DFT results

At the HSE06 ΔSCF on r2SCAN+rVV10 geometries level, a P atom (bonded to 3 O and C) of intact adsorbed BuPO3H2 on a-SiO2 (4.1 F/nm²) (adsorbed at a surface density of 0.69 × 10¹⁴ per cm²) (remark: its lab check passed, but had no case like this; one small patch, and a learned potential made the glass; the surface is metastable, as it has a lower form) shows a P 2p3/2 binding energy (referenced to the vacuum level of the adsorbate-free surface, calibrated to one measured line) of 141.06 eV.
According to r2SCAN ΔSCF on r2SCAN+rVV10 geometries, a surface P atom (bonded to 3 In, and to C of the adsorbate; 0.3 Å below the adsorbate-free surface's top heavy atom) beside reacted InMe3 (split into C2H6In (on In and P) and CH3 (on P)) on bare InP(110) (coverage 0.68 per nm²) (remark: its lab check passed, but had no case like this; other products may be lower) has a P 2p3/2 binding energy (referenced to the vacuum level of the adsorbate-free surface, calibrated to one measured line) of 133.87 eV, a P 2p3/2 binding energy shift relative to the substrate peak of 0.55 eV, a P 2p3/2 XPS shift due to initial-state effects, measured from the substrate's own peak of 0.18 eV and a core-hole screening contribution to the P 2p3/2 BE shift relative to the substrate signal of 0.37 eV.